Computed values

According to r²SCAN+rVV10, an unsupported (011) nanosheet comprising 5 cationic layers of orthorhombic Pbcn-HfO$_2$ (pristine surface, indexed using lattice parameters 4.9, 5.7 and 5.2 Å) (remark: not checked against measurements; it may have no barrier to the lower form; only metastable) has a mean cation Bader charge in cation layer 1 (counted from the surface, mean of both faces) of 2.55 e, a mean cation Bader charge in cation layer 2 (counted from the surface, mean of both faces) of 2.63 e and a mean cation Bader charge in cation layer 3 (counted from the surface, mean of both faces) of 2.66 e. According to HSE06 on r²SCAN geometries, a Zn atom (neighbours O at 1.87, 1.89 and 1.99 Å; nearest metal Zn at 2.66 Å; 2.62 Å from the defect) at an O vacancy (charge +2; the missing O was bonded to 2 In and 2 Zn; nearest metals In at 2.5 Å, Zn at 2.6 Å, Zn at 2.6 Å, Zn at 2.6 Å and In at 2.7 Å) in a-In–Ga–Zn–O with cation ratio In:Ga:Zn = 5:1:6 (remark: such values missed their lab check; a learned potential made the glass) has a quadrupole coupling C_Q of ⁶⁷Zn of 48.4 MHz and a field-gradient asymmetry η of 0.62. According to r²SCAN+rVV10, Gd-doped m-HfO$_2$ (P21/c), 12.5 cat% Gd, with 3.12% compensating O vacancies (0% biaxial strain relative to the polar phase's (001) plane, lowest-energy orientation for this phase, one Hf$_{28}$Gd$_4$O$_{62}$ SQS cell) (remark: not checked against measurements) has a shortest edge of the pseudocubic cell of 5.065 Å, a middle edge of the pseudocubic cell of 5.256 Å and a longest edge of the pseudocubic cell of 5.299 Å. At the r²SCAN level, the CsCl-type IrAl Σ13 (431)[$\bar{1}$11] symmetric tilt grain boundary shows a radius of the largest interstitial hole, to the nearest nucleus of 2.07 Å. At the PBEsol level, Ge (space group Fd$\bar{3}$m) (relaxed [111] tensile loading at a fixed hydrostatic pressure of 8 GPa, with the pressurized crystal as the stress and strain reference) shows a true tensile stress (at 15% tensile strain) of 18.4 GPa, a true tensile stress (at 17.5% tensile strain) of 19.0 GPa, a true tensile stress (at 18.7% tensile strain) of 19.0 GPa, a true tensile stress (at 20% tensile strain) of 19.0 GPa, a true tensile stress (at 21.2% tensile strain) of 18.5 GPa and a true tensile stress (at 22.5% tensile strain) of 17.7 GPa. According to r²SCAN, orthorhombic Pca2_1 Hf$_{0.5}$Zr$_{0.5}$O$_2$ with La and Ce on 6.25% and 3.12% of the cation sites and compensating V_O on 1.56% of the O sites (fully relaxed, one Zr$_{15}$Hf$_{14}$La$_2$CeO$_{63}$ special quasirandom structure (SQS), single-domain, x_1 along the long axis and x_3 along P, with P referenced to fluorite) (remark: not checked against measurements) has an elastic constant C11 of 327 GPa, an elastic constant C22 of 363 GPa, an elastic constant C33 of 370 GPa, an elastic constant C23 of 126 GPa, an elastic constant C13 of 106 GPa and an elastic constant C12 of 128 GPa. At the RPBE level, a Ga dangling bond back-bonded to three N atoms near the Si$_3$N$_4$/GaN(1$\bar{1}$00) interface (0.7 Å into the GaN from interface 1, total charge 0, reaction: Ga• + H2 → Ga-H + H) (remark: one path at one site in one model; a doubtful saddle; no saddle lies above both ends; not checked against measurements) shows an energy of the transition state relative to the neutral dangling bond alone and H2 in the gas of 2.27 eV. According to r²SCAN, Sc incorporated on the Al sublattice in AlN (lowest-energy configuration for each charge state) (remark: not checked against measurements) has a lowest principal value of the elastic dipole (positive if it expands the crystal) (charge 0) of 6.5 eV, a middle principal value of the elastic dipole (positive if it expands the crystal) (charge 0) of 10.8 eV and a highest principal value of the elastic dipole (positive if it expands the crystal) (charge 0) of 10.8 eV. At the rev-vdW-DF2 level, Ti(CH3CH(CH3)O)3N adsorbed on N/Ti-terminated TiN(100) shows a shortest bond from adsorbate Ti to surface N of 1.93 Å, a shortest bond from adsorbate Ti to surface Ti of 2.75 Å, a shortest bond from adsorbate O to surface Ti of 2.01 Å, a shortest bond from adsorbate N to surface Ti of 1.81 Å, a C-C bond length within the adsorbate of 1.53 Å and a longest Ti-O bond length within the adsorbate of 2.15 Å. At the TASK level, a near-interface O vacancy with 2 N substituted for 2 O beside it, for amorphous Al$_2$O$_3$ on amorphous InGaZnO$_4$ (2.0 Å from interface 1 on the amorphous Al$_2$O$_3$ side) (remark: one site in one model; one charge is only metastable; the glass itself may hold the carrier; includes a wider rearrangement of the stack; the same calculation in HSE06 missed its lab check) shows a transition level above valence band of amorphous InGaZnO4 (+4/+3) of -0.25 eV. According to r²SCAN+rVV10, one Cu atom on free-standing graphene with a single C vacancy (remark: this method missed its lab check) has a binding energy (at its deepest site, against the free atom, positive if bound) of 4.06 eV, an energy relative to the free atom (at the transition state for passing through) of -3.04 eV, an energy relative to bulk Cu (at its deepest site) of 0.08 eV, an energy relative to bulk Cu (at the transition state for passing through) of 1.10 eV, an energy relative to an adatom on the pristine sheet (at its deepest site) of -3.43 eV and an energy relative to an adatom on the pristine sheet (at the transition state for passing through) of -2.41 eV. According to r²SCAN-D4//ωB97X-D3(BJ), the reactant adduct in the vapor-phase ligand-exchange step RhF$_6$ + SiH$_2$Cl$_2$ → RhClF$_5$ + SiH$_2$ClF (quartet electronic state) (remark: not checked against measurements) has an enthalpy at 298 K relative to the separated reactants of -16.1 kJ/mol.